{"formula": "an isolated pair of neutral Mo and Re atoms", "case": "lowest electronic state found, relative to the separate atoms", "xc": "scalar-relativistic CCSD(T)", "remark": "not checked against measurements; lacks spin-orbit coupling, which matters here", "interaction energy (1.1 Å apart) [eV]": 130.9, "interaction energy (1.2 Å apart) [eV]": 76.90, "interaction energy (1.3 Å apart) [eV]": 43.84, "interaction energy (1.4 Å apart) [eV]": 23.56, "interaction energy (1.5 Å apart) [eV]": 11.31, "interaction energy (1.6 Å apart) [eV]": 4.078}
{"formula": "4H-SiC", "sg": "P63mc", "case": "B on Si's site next to B on Si's site, 4H polytype, charge -1, spin 1/2, on the hexagonal site of Si and the hexagonal site of Si, about C1 symmetry, nucleus: C with 4 Si at 1.88 to 1.89 Å, 2.95 Å from the atom with the most spin", "xc": "r2SCAN on HSE06 geometries", "remark": "in a test radical the isotropic part was over 25% off the all-electron value", "isotropic ¹³C hyperfine coupling a [MHz]": 14.3, "axial ¹³C hyperfine coupling b (A∥ = a + 2b) [MHz]": 3.77}
{"formula": "bixbyite In2O3", "sg": "Ia-3", "case": "Li on In's site, charge -1, spin 1/2, on the In site with 6 O at a mean 2.19 Å, about C1 symmetry", "xc": "r2SCAN on HSE06 geometries", "remark": "this charge is never the stable one", "net spin on all the In atoms [electrons]": -0.03, "net spin on all the Li atoms [electrons]": 0.00, "net spin on all the O atoms [electrons]": 1.03}
{"formula": "model SiOCH: methylated a-SiO₂, 2.8 Si-CH₃ nm⁻², 1.4 OH nm⁻²", "case": "reaction Ru(tmm)(CO)3 → Ru(tmm)(CO)2* + CO (Ru(tmm)(CO)3 = tricarbonyl(trimethylenemethane)ruthenium) at a full inhibitor layer of butyltrihydroxysilane (bound by Si(nBu)(OH)3 → SiC4H11O3* + H*; 2.8 per nm²), less one molecule per cell,, 1.45 nm² surface unit cell, gas-phase pressure of 10 Pa", "xc": "transition-state theory on HSE06-D3(BJ)//r2SCAN+rVV10", "remark": "not checked against measurements; from a constrained structure, not a true saddle; one patch of a glass that a learned potential made; the slab may have a lower form; with estimated vibrations", "log10 of the net rate per site in s⁻¹, ignoring competing reactions (150 °C)": -17.4, "log10 of the net rate per site in s⁻¹, ignoring competing reactions (250 °C)": -14.2, "log10 of the net rate per site in s⁻¹, ignoring competing reactions (350 °C)": -12.0}
{"formula": "trisilylamine adsorbed on Si(111), with one H on each top Si atom", "case": "non-dissociative adsorption, θ = 0.87 nm⁻²", "xc": "ωB97M-V//r2SCAN+rVV10", "remark": "not checked against measurements", "adsorption energy (negative if bound) [eV]": -0.45}
{"formula": "cubic molybdenum", "sg": "No. 229", "case": "chlorine interstitial (Clᵢ), most favorable position, Cl 4-fold coordinated by Mo", "xc": "r2SCAN meta-GGA", "remark": "rough, from a coarse k-mesh", "relaxation volume [Å³]": 19.6}
{"formula": "the gas-phase dissociative electron attachment e⁻ + GeH2(OMe) → GeH(OMe) + H⁻", "xc": "ωB97M-V//ωB97X-D3(BJ)", "remark": "not checked against measurements", "thermochemical threshold energy at 0 K [eV]": 0.93}
{"formula": "InGaZnO₄ with an amorphous structure", "case": "Zn atom (bonded to 5 O; 3.04 Å from the defect) at an O vacancy holding one H (charge +1; as H on metal; the missing O was bonded to 2 In and 1 Zn; nearest metals In at 2.1 Å, In at 2.1 Å, Zn at 2.3 Å, Ga at 2.9 Å and Zn at 3.1 Å)", "xc": "r2SCAN meta-GGA", "remark": "not checked against measurements; a learned potential made the glass; the structure isn't a minimum in HSE06; without the cell's charged background, about 0.2 eV higher per unit of positive charge; with the core hole its sign may differ", "initial-state Zn 1s binding-energy shift (relative to its element's mean in the defect-free film) [eV]": -0.05, "initial-state Zn 1s binding-energy shift (relative to the same atom without the defect) [eV]": 0.19}
{"formula": "Al,Ce-codoped polar orthorhombic (Pca2_1) ZrO₂ with Al on 6.25% and Ce on 3.12% of the cation sites and compensating vacancies on 1.56% of the O sites", "case": "zero pressure, one Zr₂₉Al₂CeO₆₃ SQS", "xc": "DFT-LDA", "remark": "not checked against measurements", "Hill bulk modulus [GPa]": 212, "Hill shear modulus [GPa]": 93}
{"formula": "e + SiH₃(CF₃) → CF₃ + SiH₃+ + 2e (dissociative ionization, gas phase)", "xc": "r2SCAN-D4//ωB97X-D3(BJ)", "remark": "not checked against measurements", "thermochemical threshold energy at 0 K [eV]": 11.64}
{"formula": "amorphous In-Zn oxide (In:Zn = 5:1)", "case": "In atom (neighbours O at 2.00, 2.06, 2.10, 2.18 and 2.33 Å; nearest metal In at 3.24 Å; 2.87 Å from the defect) at interstitial H (charge +1; as a hydroxyl; nearest metals In at 2.5 Å, In at 2.6 Å, In at 2.7 Å, In at 2.9 Å and In at 3.0 Å)", "xc": "r2SCAN ΔSCF", "remark": "not checked against measurements; a learned potential made the glass; without the cell's charged background, about 0.2 eV higher per unit of positive charge", "core-level In 3d binding-energy shift (relative to its element's mean in the defect-free film) [eV]": 0.17}
{"formula": "β-Si₃N₄(0001) functionalized with NH₂ at 6.0/nm² and NH at 6.0/nm²", "case": "band of the symmetric N-H stretch of weakly hydrogen-bonded NH2 bonded to Si (2 modes per cell) at the reacting site after the step N-H* + Si(nPr)Cl3 → N-Si(nPr)Cl2* + HCl, cell area 1.5 nm²", "xc": "rev-vdW-DF2", "remark": "the product may have lower forms", "mean length of the stretching bonds [Å]": 1.021}
{"formula": "gaseous SiEtCl2", "case": "name: dichloro(ethyl)silicon", "xc": "CCSD(T)//ωB97X-D3(BJ)", "adiabatic electron affinity [eV]": 2.23}
{"formula": "amorphous multicomponent oxide with In, Ga and Zn cations in a mole ratio of 1:4:1", "case": "O atom (bonded to 1 In and 2 Ga; 3.64 Å from the defect) at interstitial H (charge +1; as a hydroxyl; nearest metals Ga at 2.4 Å, Ga at 2.6 Å, In at 2.6 Å, Ga at 2.8 Å and Ga at 2.9 Å)", "xc": "r2SCAN meta-GGA", "remark": "not checked against measurements; a learned potential made the glass; includes a lasting rearrangement of the glass; without the cell's charged background, about 0.2 eV higher per unit of positive charge; with the core hole its sign may differ", "initial-state O 1s binding-energy shift (relative to its element's mean in the defect-free film) [eV]": -0.07, "initial-state O 1s binding-energy shift (relative to the same atom without the defect) [eV]": -0.23}
{"formula": "Al", "sg": "Fm-3m", "case": "cleavage through a sheet of interstitial C in the (111) plane, 3.63 C per nm² or 1 per 4 primitive cells of the plane, neutral cell, cut between atomic planes 2.30 Å apart", "xc": "r2SCAN meta-GGA", "remark": "not checked against measurements", "change in the rigid work of separation per C atom (from the pure crystal's) [eV]": 0.61, "peak traction (in rigid separation) [GPa]": 14.7, "relative change in the peak traction (from the pure crystal's) [%]": 8.3}
{"formula": "CO adsorbed on Al-terminated γ-TiAl(110)", "xc": "detailed balance with unit sticking on RPBE//rev-vdW-DF2", "remark": "the same calculation in rev-vdW-DF2 missed its lab check on binding energies", "log10 of the desorption rate constant in s⁻¹ (200 °C)": 7.4, "log10 of the desorption rate constant in s⁻¹ (300 °C)": 9.0, "log10 of the desorption rate constant in s⁻¹ (400 °C)": 10.1}